With B2GP-PLYP-D3(BJ)//ωB97X-D3(BJ), we obtain for the gas-phase dissociative electron attachment e⁻ + Hf(iPr)Cl3 → HfCl3 + iPr⁻ (remark: not checked against measurements) a thermochemical threshold energy at 0 K of 3.42 eV.

Calculations on the gas-phase DEA channel Co(CO)(NO)(OH2) + e⁻ → Co(CO)(OH2)⁻ + NO with CCSD(T)//ωB97X-D3(BJ) (remark: not checked against measurements; some of this molecule's thresholds have a large triples correction; a ground state's spin is unsure) yield a thermochemical threshold energy at 0 K of 1.26 eV.

Calculations on the gas-phase ion-pair formation e⁻ + Cu(acac)(CO) → Cu(acac)⁻ + CO⁺ + e⁻ (acac: acetylacetonato) with r²SCAN-D4//ωB97X-D3(BJ) (remark: not checked against measurements) yield a thermochemical threshold energy at 0 K of 15.39 eV.

Calculations on the gas-phase ion-pair formation e⁻ + GeH(NMe2)2 → Ge(NMe2)2⁺ + H⁻ + e⁻ with ωB97M-V//ωB97X-D3(BJ) (remark: not checked against measurements) yield a thermochemical threshold energy at 0 K of 7.85 eV.

With r²SCAN-D4//ωB97X-D3(BJ), we obtain for electron-impact ion-pair formation from gas-phase SnH(CF3) giving Sn(CF3)⁺ and H⁻ (remark: not checked against measurements) a thermochemical threshold energy at 0 K of 9.66 eV.

With PBE0-D3(BJ)//ωB97X-D3(BJ), we obtain for dissociative ionization of gaseous Co(CO)2(NO)(PH3) by electron impact to give Co(CO)2(NO) + PH3⁺ + 2 e⁻ (remark: not checked against measurements) a thermochemical threshold energy at 0 K of 10.96 eV.

Calculations on the gas-phase dissociative ionization e⁻ + TiMe3 → TiMe2⁺ + CH3 + 2 e⁻ with CCSD(T)//ωB97X-D3(BJ) (remark: not checked against measurements) yield a thermochemical threshold energy at 0 K of 9.59 eV.

With ωB97M-V//ωB97X-D3(BJ), we obtain for the gas-phase dissociative electron attachment e⁻ + GeH2(AsH3) → GeH2⁻ + AsH3 (remark: not checked against measurements) a thermochemical threshold energy at 0 K of -0.41 eV.

Calculations on the gas-phase dissociative ionization e⁻ + Zr(NH2)3(NMe2) → Zr(NH2)3 + NMe2⁺ + 2 e⁻ with r²SCAN-D4//ωB97X-D3(BJ) (remark: not checked against measurements; a ground state's spin is unsure; the ion is taken intact, though it has a lower isomer) yield a thermochemical threshold energy at 0 K of 12.09 eV.

With ωB97M-V//ωB97X-D3(BJ), we obtain for the gas-phase dissociative ionization e⁻ + Nb(NtBu)Br → Nb(NtBu) + Br⁺ + 2 e⁻ (remark: not checked against measurements) a thermochemical threshold energy at 0 K of 15.80 eV.

With CCSD(T)//ωB97X-D3(BJ), we obtain for the gas-phase dissociative ionization e⁻ + TiCpMe → TiCp⁺ + CH3 + 2 e⁻ (remark: not checked against measurements) a thermochemical threshold energy at 0 K of 8.63 eV.

Calculations on the WH⁺ + O + 2e⁻ channel in electron ionization of gaseous W(O)H with r²SCAN-D4//ωB97X-D3(BJ) (remark: not checked against measurements) yield a thermochemical threshold energy at 0 K of 15.43 eV.